{"compound": "MoSSe", "system": "two-dimensional crystal, double layer, 180° relative rotation, S facing a hollow of the other layer", "method": "vdW-DF-C09", "calculated smallest direct gap [eV]": 1.141}
{"compound": "GaTe (gallium telluride)", "system": "two-dimensional crystal", "method": "DFT-LDA", "calculated smallest direct gap [eV]": 1.808}
{"compound": "PbBr2 (lead bromide)", "system": "two-dimensional crystal, 180°-twisted bilayer with Br directly above non-interfacial Br", "method": "DFT-LDA", "calculated smallest direct gap [eV]": 2.575}
{"compound": "GeBrI", "system": "sheet, two layers, turned 180°, I over I", "method": "GLLB-SC", "calculated smallest direct gap [eV]": 3.491}
{"compound": "WSSe", "system": "two-dimensional crystal, bilayer, parallel stacking, S above a hollow site", "method": "PBE+D3(BJ)", "calculated smallest direct gap [eV]": 1.113}
{"compound": "GaSe", "system": "sheet, two layers, turned 180°, Se over Se", "method": "DFT-LDA", "calculated smallest direct gap [eV]": 1.838}
{"compound": "CdCl2 (cadmium chloride)", "system": "two-dimensional crystal, untwisted bilayer, Cl over a subsurface Cl site of the other layer", "method": "HSE03", "calculated smallest direct gap [eV]": 4.924}
{"compound": "WTe2 (tungsten ditelluride)", "system": "two-dimensional crystal, 2L, parallel, top-layer Te over bottom-layer W", "method": "HSE", "remark": "doubtful: the step to a band edge, which was taken from another method's bands, may not hold here", "calculated smallest direct gap [eV]": 1.560}
{"compound": "Ge2SbBiSe5", "system": "two-dimensional crystal, bilayer, 180° twist, Se on top of Sb", "method": "HSE", "calculated smallest direct gap [eV]": 0.691}
{"compound": "ordered In0.5Ga0.5S", "system": "two-dimensional crystal, double layer, 180° relative rotation, S facing a hollow of the other layer", "method": "HSE", "calculated smallest direct gap [eV]": 2.405}
{"compound": "PbI2", "system": "sheet", "method": "DFT-LDA", "calculated smallest direct gap [eV]": 2.778}
{"compound": "WSTe", "system": "two-dimensional crystal, bilayer, 180° twist, S on top of W", "method": "DFT-LDA", "remark": "doubtful: the gap is so narrow that the bands may be crossed or inverted", "calculated smallest direct gap [eV]": 0.583}